Calculated properties

As diffusion along the Σ9 (221)[1-10] symmetric tilt grain boundary in fcc Cu | RPBE (remark: the same calculation in r2SCAN missed its lab check) | substitutional arsenic energy relative to the most stable arsenic state there 0.00 eV | energy of the As_Cu–v_Cu pair above the most favourable As configuration there 0.40 eV | energy penalty for As as an interstitial or interstitialcy relative to its most stable state there 0.83 eV